At the vdW-DF3-opt1 level, CaSnPb3S5 (Imm2, No. 44) (remark: doubtful: it includes the strain energy of another functional's geometry) shows an alloy formation enthalpy from the Immm parent compounds CaPb4S5 and CaSn4S5 of 3.714 meV per atom.

At the HISS level, CaSn2Pb2S5 (Imm2) (remark: doubtful: it includes the strain energy of another functional's geometry) shows an alloy formation enthalpy from the Immm parent compounds CaPb4S5 and CaSn4S5 of 0.530 meV per atom.